Computed values

Q: What does DFT (r2SCAN) give for CaLaNi in Cmcm?
A: The volumetric mass density is 4.46 g cm⁻³, the decomposition energy (negative if stable) is 1 meV per atom, the crystal binding energy relative to isolated atoms is 3.73 eV atom⁻¹ and the DOS(EF) is 0.85 per eV per atom.

Q: What does r²SCAN+rVV10 give for ikunolite (Bi4S3) in R-3m?
A: The bulk modulus B0 is 37 GPa.

Task: estimate the DD-r²SCANH with spin-orbit coupling result for schiavinatoite (NbBO4).
Answer: DD-r2SCANH minimum direct gap minus fundamental gap 0.02 eV

Task: estimate the hybrid DFT (HSE06) result for Ca3SiBr2 in Immm.
Answer: calculated energy gap 0.61 eV